[HSE06] Ca₅Zn₄Ge(110) in P4/mmm, 5.1 Å film: calculated band gap = 0.00 eV
[PBEsol] Sr₂IrCoSi₂ in P4̄m2, neutral argon interstitial, 24-atom cell: N(E) within ~0.4 eV of EF = 0.521 states/eV per atom
[r2SCAN+SOC] Ir6Zn3Al2Ga in Cmmm: volume = 13.5 Å³/atom
[mBEEF] zinc oxide in P3m1, neutral oxygen monovacancy (site 1 of 6), 36-atom cell, O-rich (remark: doubtful: it includes the strain energy of another functional's geometry): E_f = 4.04 eV
[LDA] calcium pyrotantalate in C2/m, hafnium-on-tantalum substitution, 1 in 6: cell spin magnetic moment = 1 μ_B, maximum atom-resolved spin moment = 0.274 μ_B
[PBEsol] Mg₈Ag₂In(010) in Imm2, 21.3 Å film: surface energy per unit area = 0.78 J/m^2
[r2SCAN+rVV10] HgRhF₆ in R3̄, neutral mercury monovacancy, 32-atom cell: cell spin magnetic moment = 6 μ_B, maximum atom-resolved spin moment = 0.908 μ_B
[LDA] Sc4Ge3 in I-43d, In substituting for Ge, 1 in 12: substitution energy E_sub = 1.51 eV
[r2SCAN+rVV10] HfZrS₂Se₂ in P2/m: calculated widest band gap in the vicinity of the Fermi level = 0.772 eV, calculated gap between the highest occupied and lowest unoccupied levels = 0.772 eV
[r2SCAN] HfTa₂C₂ in Immm, neutral tantalum-on-hafnium antisite, 35-atom cell: average outward displacement of the defect's nearest neighbors = -0.038 Å, maximum host-atom displacement Δr_max = 0.045 Å
[r2SCAN+SOC] Zr₃Fe₂Si₃ in Cmcm, germanium-on-silicon substitution (next to 2 Fe and 7 Zr), 1 in 18 (remark: doubtful: it includes the strain energy of another functional's geometry): substitution energy E_sub = 0.16 eV
[r2SCAN] LaRhGe(110) in I4₁md, 7.6 Å film: N(E) within ~0.2 eV of EF = 0.626 states/eV per atom